| Formula | Case | Functional | Remark | Result |
|---|---|---|---|---|
| O vacancy close to the Si(001)/Si4O5N2 interface | distance to interface 2 = 3.4 Å, in a-Si4O5N2, Si coordination number 2 | DFT-HSE06 | one site in one model; shallow levels aren't counted | most stable charge state over the full Si bandgap 0.00 e |
| Ru(0001) surface carrying 5.3 adsorbed sulfur atoms per nm², with no termination before adsorption | cell area 0.76 nm² | r2SCAN+rVV10 | - | mean QTAIM (Bader) atomic charge in the starting surface, surface Ru subsequently bonded to 1 added S -0.06 e; q_Ru from Bader analysis, averaged over surface Ru with 1 bonded added S, after modification 0.13 e; pre-modification average Ru–Ru back-bond distance (bonds that remain unbroken) at surface Ru sites that bind 1 added S 2.656 angstrom; ⟨d(Ru–Ru)⟩ of the intact back bonds after modification for surface Ru bonded to 1 of the added S atoms 2.667 angstrom |
| gaseous TiCl4(CO)⁻ | doublet, anion of: carbonyltetrachlorotitanium | ωB97X-D3(BJ) | - | shortest Ti–Cl bond length (central atom to ligand) 2.299 angstrom; longest Ti–Cl distance from the central atom to a ligand 2.311 angstrom; R_Ti–C 2.359 angstrom; smallest ∠(C–Ti–Cl) 78 deg; ∠(C–Ti–Cl)_max 175 deg; smallest Cl–Ti–Cl bond angle 97 deg |
| the gas-phase dissociative ionization e⁻ + NbO2 → NbO + O⁺ + 2 e⁻ | - | PBE0-D3(BJ)//ωB97X-D3(BJ) | not checked against measurements | thermochemical reaction threshold ΔE(0 K) 20.09 eV |
| a free film of body-centred tetragonal (P42/mnm) AlN | bare, from bulk and surface energies alone | r2SCAN+rVV10 | this method missed its lab check | thickness below which it is more stable than the wurtzite (P63mc) phase (at that phase's density) 2.5 nm |
| Rh(111) with 9.1 F/nm² on the terrace | etch step *RhF3 + *F → RhF4(g) (the Rh is an adatom, and takes F from the terrace), cell area 0.99 nm² | r2SCAN+rVV10 | not checked against measurements; its electronic state is in doubt; r2SCAN+rVV10's magnetism here may be an artefact; the open-shell product is less sure | reaction energy to the separated products 2.10 eV; desorption energy (E_des) of the gas-phase product 2.89 eV; energy cost of releasing the gaseous product from its lowest adsorbed form found 2.94 eV |
| gas-phase reaction Sb(OiPr)3 → Sb(OiPr)2 + OiPr | - | a collision-limit estimate on ωB97M-V//PBE0-D3(BJ) | not checked against measurements | log10 of the upper-bound first-order rate constant (s⁻¹) in the high-pressure limit at 200 °C -15.6; log10 of the upper-bound first-order rate constant (s⁻¹) in the high-pressure limit at 300 °C -9.4; log10 of the upper-bound first-order rate constant (s⁻¹) in the high-pressure limit at 400 °C -5.0 |
| bare rutile SnO2(110) | ligand transfer O* + CCl4 → O-CCl3* + Cl*, which hands Cl to a top Sn atom (originally bonded to 5 O), 1.29 nm² cell | r2SCAN+rVV10 | sensitive to the slab's thickness; the saddle covers only part of the step; the saddle may be that of another motion | chlorine-tin distance in the transition-state geometry, for the bond that forms 2.40 angstrom; carbon-oxygen distance in the transition-state geometry, for the bond that forms 2.93 angstrom; carbon-chlorine distance in the transition-state geometry, for the bond that breaks 3.76 angstrom; lower bound on the imaginary frequency of the transition state 32 cm-1 |
| SiMe4 adsorbed on amorphous Al2O3 with 7.2 OH per nm² | coverage 0.90 per nm², intact | RPBE-D3//r2SCAN+rVV10 | not checked against measurements; one small patch, and a learned potential made the glass; the surface is metastable, as it has a lower form | adsorption energy (negative if bound) -0.57 eV |
| substitutional Cu on the Ni site 0.7 Å below the Ni-terminated δ-Ni2Si(100) surface | axis convention b < a < c | BEEF-vdW on rescaled rev-vdW-DF2 geometries | the same calculation in rev-vdW-DF2 missed its lab check on pure metals; the clean slab may be magnetic | reaction energy for substituting Cu for Ni, consuming solid Cu and forming ferromagnetic solid Ni 0.42 eV |
| interstitial O in amorphous In-Ga oxide (In:Ga = 1:1) | charge 0, as a peroxide ion, with O bonded to Ga at 2.00 Å, In at 2.16 Å, and O bonded to In at 2.22 Å, In at 2.34 Å, In at 2.53 Å | DFT-r2SCAN | a learned potential made the glass | O–O bond length 1.507 angstrom; highest local vibrational mode frequency of the defect (harmonic, frozen host) 836 cm-1; mean QTAIM charge of those O atoms -0.73 e |
| SiH2(NEt2)2 adsorbed on bare Si0.5Ge0.5(100), with buckled dimers (p(2×2)) | adsorbed as the whole molecule, 0.41 per square nanometre | r2SCAN+rVV10 | one random arrangement of the alloy | shortest bond from adsorbate N to surface Si 1.97 angstrom; largest change in Si–N bond distance upon adsorption 0.156 angstrom; largest change in C–N bond distance upon adsorption 0.055 angstrom; largest change in Si–H bond distance upon adsorption -0.020 angstrom |
| wurtzite Al0.67Sc0.33N(0001) film sandwiched between Al-terminated RuAl(001) electrodes under short-circuit conditions | 8 cation layers thick, ordered alloy with zigzag minority-cation chains, CsCl-type RuAl strained to match the film, abrupt interfaces, single domain | spin-polarized r2SCAN+rVV10 on geometries relaxed without spin | the same calculation in HSE06 missed its lab check; the electrode is strained by up to 5.5% | electron barrier height for polarization directed away from the interface 0.78 eV; electron Schottky barrier height with polarization pointing toward the interface 0.82 eV; Schottky barrier for holes Φ_Bp (P away from the contact) 2.53 eV; p-type Schottky barrier with polarisation pointing towards the interface 2.48 eV |
| gaseous CuCp(NH3) | name: ammine(cyclopentadienyl)copper | ωB97X-D3(BJ) | - | Hirshfeld charge of the copper atom 0.30 e; total Hirshfeld charge of the cyclopentadienyl group -0.49 e; Hirshfeld charge on the NH3 ligand 0.19 e |
| amorphous Ga-Zn oxide (Ga:Zn = 5:1) | Ga atom (with a share of the trapped electrons; neighbours O at 1.90, 1.92 and 1.93 Å; nearest metal Ga at 2.45 Å; 1.87 Å from the defect) at an O vacancy (charge 0; the missing O was bonded to 3 Ga; nearest metals Ga at 1.5 Å, Ga at 1.9 Å, Ga at 2.5 Å, Ga at 3.1 Å and Ga at 3.5 Å) | LAK on r2SCAN geometries | such values missed their lab check; a learned potential made the glass | NQCC C_Q for Ga-71 -29.2 MHz; EFG asymmetry parameter η 0.77 |
| [In(C5H7O2)(H2O)4]2+ in water | octahedral, singlet, ligand bound by 2 carbonyl O; ligand, in any protonation state: acetylacetonate | B3LYP-D4/C-PCM with no outer waters | a structure keeps a stray imaginary mode | bond length from In to the ligand's carbonyl O 2.120 Å; min. In–water bond length 2.211 angstrom; In–H2O bond length (max) 2.235 angstrom |
| e + GaH2(NH3) → NH3 + GaH2+ + 2e (dissociative ionization, gas phase) | - | CCSD(T)//ωB97X-D3(BJ) | not checked against measurements | thermochemical reaction threshold ΔE(0 K) 7.70 eV |
| tausonite (SrTiO3) | Si_O | DD-RSH-CAM | the perfect host is probably unstable at 0 K; this charge state isn't settled | minimum Si–O interatomic distance in charge state +6 1.61 angstrom; off-centre displacement of the Si atom at charge +6 1.67 angstrom; minimum Si–O interatomic distance in charge state +4 1.64 angstrom; off-centre displacement of the Si atom at charge +4 0.94 angstrom; minimum Si–O interatomic distance in charge state +1 1.69 angstrom; off-centre displacement of the Si atom at charge +1 0.85 angstrom |
| gas-phase conversion of Rh(CH2CHCH2)(CO)2 to RhI(CO)2 via protonolysis by HI with release of CH3CHCH2 | - | PBE0-D3(BJ)//ωB97X-D3(BJ) | the same calculation in ωB97M-V missed its lab check on transition metals' reaction enthalpies | ΔH_r(T = 298 K) -3.0 kJ/mol |
| the gas-phase dissociative ionization e⁻ + AlMe(NCO) → Al(NCO) + CH3⁺ + 2 e⁻ | - | B2GP-PLYP-D3(BJ)//ωB97X-D3(BJ) | not checked against measurements | thermochemical reaction threshold ΔE(0 K) 11.28 eV |
| N-substituted 4H-SiC (P63mc, dopant concentration 7.6×10²⁰ cm⁻³, 1.56% of Si positions) | periodic neutral impurity centers of C_1h symmetry, pseudo-cubic site with a first shell of 4 C, pristine r2SCAN lattice vectors, non-SOC calculation | DFT-r2SCAN | not checked against measurements; another form is close in energy, and other methods may prefer it | shift ΔE of the lowest CBM-derived majority-spin level upon doping -0.109 eV; spectral weight (lowest level of the split CB edge, majority spin) 22 %; ΔE on doping (2nd-lowest sublevel of the split CB edge, majority spin) 0.040 eV; spectral weight of the second-lowest level into which the conduction band edge splits (majority spin) 64 %; shift on doping of the third-lowest level into which the conduction band edge splits (majority spin) 0.130 eV; spectral weight of the third-lowest level into which the conduction band edge splits (majority spin) 8 % |
| amorphous InGaZnO4 (quenching rate = 3 K/ps) with one O atom replaced by N | charge 0, with N bonded to Ga at 1.89 Å, Zn at 1.94 Å, In at 2.20 Å, Zn at 2.26 Å | DFT-r2SCAN | a learned potential made the glass | Bader charge on that N atom -1.21 e |
| Si_Ni at the Σ5(210)[001] STGB in NiAl (CsCl structure) | solute coverage of 2.73 nm⁻² | PBEsol + Landauer transport | the same calculation in r2SCAN missed its lab check on pure metals' clean boundaries; may not be converged | segregation-induced change in GB specific resistance 0.184 fΩ m²; AR 0.967 fΩ m²; R̄ 49.7 %; area-normalized Landauer conductance 0.5142 ×10¹⁵ S/m² |
| amorphous In-Ga-Zn oxide (In:Ga:Zn = 1:3:6) | Ga atom (bonded to 4 O; 2.07 Å from the defect) at an O vacancy (charge +2; the missing O was bonded to 1 Ga and 3 Zn; nearest metals Ga at 2.1 Å, Zn at 2.4 Å, Zn at 2.4 Å, Zn at 2.6 Å and Zn at 2.9 Å) | DFT-r2SCAN | such values missed their lab check; a learned potential made the glass; includes a lasting rearrangement of the glass | NQCC C_Q for Ga-71 19.7 MHz; EFG asymmetry parameter η 0.54 |
| gaseous BCl2(NH3)⁺ | singlet, cation of: amminedichloroboron | ωB97X-D3(BJ) | - | distance from central B to ligand Cl 1.699 angstrom; R_B–N 1.569 angstrom; Cl-B-Cl bond angle 128 deg; angle between the B–Cl and B–N bonds 116 deg |
| H adatom defect in free-standing monolayer MoS2 (2H phase) | - | r2SCAN+rVV10 | such values missed their lab check | (+1/0) CTL above the VBM 1.03 eV; (+1/0) CTL below the CBM 0.74 eV; Fermi-level position of the +1/0 charge-state transition, with the vacuum level as zero -5.13 eV; (0/-1) CTL above the VBM 1.83 eV; (0/-1) CTL below the CBM -0.06 eV; Fermi-level position of the 0/-1 charge-state transition, with the vacuum level as zero -4.33 eV |
| Si(001)-(2×1):H surface with SB steps of the rebonded type, bare only at the reaction site | reaction SiF4(g) → SiF3* + F* (dissociative adsorption) at two neighbouring rebonded atoms at a step's foot (bare Si and bare Si), surface supercell of 4.73 nm² | transition-state theory on rev-vdW-DF2//r2SCAN+rVV10 | r2SCAN+rVV10 missed its lab check on barriers | log10 of the reaction rate per free site in s⁻¹ from the gas at 1 Torr and 400 °C 2.2; log10 of the reaction rate per free site in s⁻¹ from the gas at 1 Torr and 600 °C 2.3; log10 of the reaction rate per free site in s⁻¹ from the gas at 1 Torr and 800 °C 2.4; log10 of the reaction rate per free site in s⁻¹ from the gas at 1 Torr and 1000 °C 2.5 |
| a free-standing (100) film of 3 cation layers cut from cubic (fluorite, Fm-3m) CeO2 | bare | r2SCAN+rVV10 | not checked against measurements | average bond distance in metal layer 1 counting inward from the surface (mean of top and bottom) 2.227 angstrom; average bond distance in metal layer 2 counting inward from the surface (mean of top and bottom) 2.305 angstrom |
| substrate-free film of 4 cation layers cut parallel to (10-10) from a wurtzite-type GaN crystal (P63mc) | clean surface | r2SCAN+rVV10 | this method missed its lab check | deviation of the cation interplanar spacing d_1,2 from its bulk value (planes indexed from the surface, averaged over the two film surfaces) -2.8 %; deviation of the cation interplanar spacing d_2,3 from its bulk value (planes indexed from the surface, averaged over the two film surfaces) -0.9 % |
| AlN (wurtzite), Yb content 8.33% of cation sites | fully relaxed, one Al44Yb4N48 SQS, uniform switching through the layered hexagonal (P6_3/mmc) structure | HSE06 on r2SCAN+rVV10 geometries | not checked against measurements | switching barrier E_b 206.7 meV per formula unit |
| SiO2 on (001) silicon (model 2) | model's 8 Si atoms bonded to three O and one Si in the Si in a stack | PBEsol on HSE06 geometries | atoms' shifts narrowly missed their lab check; one small model of the interface; the frozen core made Si's shifts 12% too large in test molecules | mean initial-state Si 2p binding energy shift relative to the average in the Si interior 1.20 eV; minimum initial-state Si 2p core-level shift relative to the mean line inside the Si 1.00 eV; maximum initial-state contribution to the Si 2p binding-energy shift relative to the average line in the Si interior 1.61 eV |
| vacant O site near the interface of SiO2 on both polar faces of GaN | 6.1 Å into the amorphous SiO2 from interface 1, the Ga face, (0001), of GaN against SiO2, total charge 0, reaction: Si-Si + H2O → Si-OH + H-Si | HISS | one path at one site in one model; may include a change elsewhere in the stack; not checked against measurements | initial-state energy on the reaction path, measured from the bare neutral site and isolated H2O -0.02 eV; transition-state energy relative to the isolated neutral site and gas-phase H2O 0.90 eV; final-state energy relative to the isolated neutral site and gas-phase H2O -2.87 eV |